## FrCoF6 in P-1, no. 2
r²SCAN+U results
energy separation to the next valence band of the same spin: 0.20 eV

## Au5InSi in P4/mmm, no. 123
r²SCAN results
unscreened Drude ħω_p: 7.61 eV
smallest principal value of unscreened ħω_p: 7.21 eV
−ε_1/ε_2 at 633 nm: 1.1
solar absorptance of an opaque sample: 24 %
daylight transmission at 10 nm thickness: 28 %
width of the hyperbolic region: 0.00 eV

## NdNiIn4 in Cmcm, no. 63
r²SCAN results
ratio of absorption cross-section to particle volume for a small sphere suspended in water at wavelengths of 400 to 700 nm: 12 μm²/μm³
ratio of absorption cross-section to particle volume for a small sphere suspended in water at wavelengths of 700 to 1350 nm: 4.4 μm²/μm³

## Na3Ag3CuF8 in C2/m, no. 12
r²SCAN+U results
average Bader charge of Na: 0.90 e
average Bader charge of Ag: 0.75 e
average Bader charge of Cu: 1.40 e
average Bader charge of F: -0.79 e

## CsRbAuAs in Ama2, no. 40
HSE results
calculated E_g^dir: 1.60 eV
calculated band gap including spin-orbit coupling: 1.53 eV
calculated spin-orbit-corrected direct band-gap energy: 1.53 eV

## Ti2Te in C2/m, no. 12
r²SCAN results
density of states at the Fermi level: 0.62 per eV per atom

## Tl2SrCdCl6 in R-3, no. 148
r²SCAN+rVV10 results
electron density-of-states effective mass: 1.7 m_0
effective density of states at the conduction band edge at 300 K: 5.7e+19 per cm³
E_CB2 − E_CB1: 0.24 eV
effective mass of holes: 2.7 m_0
valence band DOS mass: 2.4 m_0
effective density of states in the valence band at 300 K: 9.5e+19 per cm³

## SnGeS3 in P21/c, no. 14
r²SCAN+rVV10 results
elastic constant C46: -1.8 GPa

## MnPd4Sb in C2/m, no. 12
r²SCAN results
Sb 5p orbital occupancy per atom: 3.3
antimony 5p band centre (filled states only, Fermi level at zero): -4.61 eV

## WCrRh6 in P4/mmm, no. 123
r²SCAN results
total magnetic moment per atom: 0.27 μB/atom

## Zr2TiRh4As4 in Pm
r²SCAN results
shortest Rh–As bond length: 2.42 Å
shortest Ti–As bond length: 2.56 Å
shortest Zr–As bond length: 2.83 Å
shortest Zr–Rh bond length: 2.84 Å

## La2Co3ZnGe4 in P-4m2, no. 115
r²SCAN results
EFG tensor eigenvalue V_zz for La: 5.25 ×10²¹ V/m²
EFG asymmetry (La): 0.68
La NQCC (absolute value): 26.2 MHz
highest La NQR frequency: 5.34 MHz
EFG tensor eigenvalue V_zz for Zn: -1.37 ×10²¹ V/m²
EFG asymmetry (Zn): 0.00

## KPdF6 in R-3m, no. 166
r²SCAN results
K 3p orbital occupancy per atom: 6.0
potassium 3p band centre (filled states only, Fermi level at zero): -9.49 eV
Pd 4d orbital occupancy per atom: 7.3
palladium 4d band centre (filled states only, Fermi level at zero): -4.32 eV
F 2p orbital occupancy per atom: 5.5
fluorine 2p band centre (filled states only, Fermi level at zero): -2.30 eV

## Sc3SBr4Cl3 in P3m1, no. 156
r²SCAN + SOC results
energy separation between the VBM and the split-off band: 0.32 eV
valence-band spin splitting Δ_v: 0.00 meV
spin splitting Δ_CB: 0.00 meV

## TiNb2S4 in C2/m, no. 12
r²SCAN results
atomic volume: 17.6 Å³ per atom

## Zr2BBi in P63/mmc, no. 194
r²SCAN results
atomic volume: 19.9 Å³ per atom

## HgAl2Se4 in Fd-3m
r²SCAN shifted to the HSE06 gap results
α_dir(589 nm): 5.3 per μm
limiting efficiency of a 0.5-micrometre-thick solar cell based on the direct absorption spectrum: 30.7 %

## Cs3InSb2 in Ibam
r²SCAN+rVV10 results
energy above the ground-state hull: 0.0 meV atom⁻¹
cohesive energy: 2.37 eV/atom
density: 4.56 g/cc
formation energy E_f calculated with spin–orbit coupling (SOC): -0.613 eV/atom

## C16H12Cl2F2N2 in P21/c, no. 14
r²SCAN+rVV10 results
C 2p orbital occupancy per atom: 2.7
occupied C 2p band center relative to the valence band maximum: -4.76 eV
H 1s orbital occupancy per atom: 0.7
occupied H 1s band center relative to the valence band maximum: -5.28 eV
N 2p orbital occupancy per atom: 3.6
occupied N 2p band center relative to the valence band maximum: -2.75 eV

## Sr6Ag5In in Immm, no. 71
r²SCAN results
ε_2 at 3 eV excluding the intraband (Drude) term: 6.6
ε_2 at 5 eV excluding the intraband (Drude) term: 4.1

## ZrNi4As2 in P42/mnm, no. 136
r²SCAN results
Ni NQCC (absolute value): 6.76 MHz
highest Ni NQR frequency: 3.78 MHz
EFG tensor eigenvalue V_zz for As: 3.85 ×10²¹ V/m²
EFG asymmetry (As): 0.41
As NQCC (absolute value): 29.0 MHz
highest As NQR frequency: 14.9 MHz

## Na4Ac3PuS8 in R-3m, no. 166
r²SCAN+rVV10 results
shortest Pu–S bond length: 2.85 Å
shortest Ac–S bond length: 2.96 Å
shortest Na–S bond length: 2.97 Å

## Ag5SF4 in I4/m, no. 87
r²SCAN results
ε_2 at 0.5 eV excluding the intraband (Drude) term: 6.8
ε_2 at 0.75 eV excluding the intraband (Drude) term: 0.12
ε_2 at 1 eV excluding the intraband (Drude) term: 3.4
ε_2 at 1.25 eV excluding the intraband (Drude) term: 6.1
ε_2 at 1.5 eV excluding the intraband (Drude) term: 3.7
ε_2 at 2 eV excluding the intraband (Drude) term: 1.8

## Cu2Mn3Cr(PO4)6 in P1
r²SCAN+U results
fully spin-polarised energy range at the top of the valence band: 0.14 eV
CBM offset between the two spin channels: 0.40 eV

## Cs2TlRuCl6 in Fm-3m, no. 225
r²SCAN+rVV10 shifted to the HSE06 gap results
α_dir(589 nm): 0.00 per μm
limiting efficiency of a 0.5-micrometre-thick solar cell based on the direct absorption spectrum: 5.6 %

## Sr2Pb2Cu2RuO8Cl in P4/mmm
r²SCAN results
unsigned on-site spin magnetic moment (Cu, w/ SOC): 0.53 Bohr magnetons
unsigned on-site spin magnetic moment (Ru, w/ SOC): 1.41 Bohr magnetons

## CsRbZnSn in P21/m
r²SCAN results
shortest Zn–Sn bond length: 2.58 Å
shortest Rb–Sn bond length: 3.84 Å
shortest Cs–Zn bond length: 3.87 Å

## Ba2CoPdN in P4/mmm, no. 123
r²SCAN results
Co NQCC (absolute value): 18.2 MHz
highest Co NQR frequency: 3.90 MHz
EFG tensor eigenvalue V_zz for N: -2.44 ×10²¹ V/m²
EFG asymmetry (N): 0.02
N NQCC (absolute value): 1.21 MHz
highest N NQR frequency: 0.911 MHz

## Co3Rh in P63/mmc, no. 194
r²SCAN results
ħω_p: 5.60 eV
√⟨v_F²⟩: 4.51 ×10⁵ m/s
product of resistivity and mean free path: 8.57 ×10⁻¹⁶ Ω m²
smallest principal plasma frequency: 5.36 eV
maximum plasma energy ħω_p: 6.03 eV
figure of merit ρλ along the optimal transport axis: 5.99 ×10⁻¹⁶ Ω m²

## SrY3Ir8 in R3m
r²SCAN results
spectral reflectance R(λ) at 450 nm: 64 %
spectral reflectance R(λ) at 550 nm: 68 %
spectral reflectance R(λ) at 633 nm: 69 %
spectral reflectance R(λ) at 650 nm: 70 %

## V4Ni2P3 in Amm2, no. 38
r²SCAN results
atomic volume: 11.9 Å³ per atom

## tantala in C2/m, no. 12
r²SCAN+rVV10 results
shortest Ta–O bond length: 1.86 Å